DD-PBE0 run on vacant O site in amorphous InGaZnO4 (270 K/ps quench), mean over samples, Fermi level at the conduction band minimum, against ½O2 (remark: a learned potential made the glass; not checked against measurements) finished: sum of the lowest formation energy and the long-range migration barrier, charge +2 = 4.46 eV